Simulation summary

Compound & Symmetry & System & Theory & Remark & Net spin moment of the cell [μB] & Largest spin moment on one atom [μB] \\
\hline
Al1 As1 In2 P2 & P3m1 & substitutional Zn impurity at the In site (Zn$_{\mathrm{In}}$) (site 1 of 4), 1-in-16 replacement & DFT-r2SCAN & doubtful & 0.435 & 0.036 \\
Br6 Tl2 Zr1 & R-3 & substitutional Cd impurity at the Tl site (Cd$_{\mathrm{Tl}}$), 1-in-8 replacement & r2SCAN+rVV10 & - & 1 & 0.372 \\
Ag1 Hg1 I1 S1 & Pmma & substitutional Te impurity at the I site (Te$_{\mathrm{I}}$) (6-fold site), 1-in-8 replacement & WC & - & 1 & 0.502 \\
MgAl$_{2}$O$_{4}$ spinel & - & substitutional Co impurity at the Mg site (Co$_{\mathrm{Mg}}$), 1-in-8 replacement & r2SCAN+rVV10 & - & 3 & 2.519 \\
Cl2 O5 Sb4 & P2$_{1}$/c & substitutional Se impurity at the Cl site (Se$_{\mathrm{Cl}}$), 1-in-8 replacement & r2SCAN+D3(BJ) & - & 1 & 0.430 \\
open-framework Si (Si24) & Cmcm & Ag substituting for Si (site 1 of 3), 2.78% Ag & WC & doubtful: the moment doesn't fit the electron count, so bands are partly filled on this k-mesh & 0.698 & 0.056 \\
Ca1 H1 P1 Zn1 & P6$_{3}$mc & neutral H vacancy (V$_{\mathrm{H}}$), cell size N$_{atoms}$ = 32 & DFT-PBEsol & - & 0.930 & 0.086 \\
ordered WS$_{0.5}$Te$_{1.5}$ & P-3m1 & substitutional Nb impurity at the W site (Nb$_{\mathrm{W}}$) (next to 6 Te), 8.33% Nb doping & DFT (LDA) & doubtful & 0.000 & 0.000 \\